First-principles data

crystal	symmetry	system	theory	remark	result
Ag2Ga2Te3S	C2	-	r²SCAN + spin-orbit coupling	The undoped crystal's own electrons and holes change the coefficient by 10 μV/K or more up to 10¹⁸ per cm³ at 900 K, and the second set's often at heavier doping and lower temperature too. Those values hang on the gap, and on giving electrons and holes the same relaxation time. r2SCAN usually makes a gap too narrow. HSE06 gives these bands a gap of 1.32 eV	intrinsic conductivity per unit relaxation time (σ/τ) at T = 600 K 0.00064 ×10¹⁸ per Ω m s; intrinsic conductivity per unit relaxation time (σ/τ) at T = 900 K 0.021 ×10¹⁸ per Ω m s
V3Si2O8	Pc	at 300 K	r²SCAN+U	-	intragrain lattice thermal conductivity along a for a grain size of 100 nm 7.9 W/(m K); phonon thermal conductivity in the b direction inside one 100 nm grain 7.7 W/(m K); c-axis κph within one 100 nm crystallite 8.3 W/(m K)
Y3AlO6	Cmc21	conduction-band electrons	r²SCAN + spin-orbit coupling	-	thermopower at 300 K for a doping level of 1e+18 cm⁻³ -502 μV/K; thermopower at 300 K for a doping level of 1e+19 cm⁻³ -313 μV/K; thermopower at 300 K for a doping level of 1e+20 cm⁻³ -178 μV/K; thermopower at 300 K for a doping level of 1e+21 cm⁻³ -95 μV/K
LaGeS3	P21/c	at 300 K	r2SCAN	-	κ_lat (a axis) 1.3 W/(m K); lattice thermal conductivity along [010] 1.6 W/(m K); lattice thermal conductivity along the c axis 1.3 W/(m K)
Ti3Sn7O20	Cmmm	at 300 K	r2SCAN	-	ω at 50% κph accumulation (100 nm grains) 108 1/cm; ω at 90% κph accumulation (100 nm grains) 250 1/cm
CrVO5	Pnma	-	r²SCAN+U	-	root mean square displacement (RMSD) of O along the crystallographic a axis at 298 K 0.112 Å; rms displacement of O along the b axis at 298 K 0.118 Å; root-mean-square displacement of oxygen along the c axis at 298 K 0.110 Å
Ba2YInTe5	Cmc21	-	r²SCAN+rVV10 and r²SCAN	signs depend on the cell's orientation	piezo coefficient d15 2.3 pC/N; piezo coefficient d24 4.6 pC/N; piezo coefficient d31 -0.2 pC/N; piezo coefficient d32 8.0 pC/N; piezo coefficient d33 -3.5 pC/N
NiSn(PO4)2	P21/m	-	r²SCAN+U and HSE06	-	static εr 6.8